Computed values

At the DFT-PBEsol level, B diffusing along the Σ7 (321) grain boundary with symmetric tilt about [1̄11] in face-centred cubic Ir (remark: the same calculation in r2SCAN missed its lab check) shows a segregation energy relative to the most stable site in bulk Ir (negative = favourable) of -1.86 eV.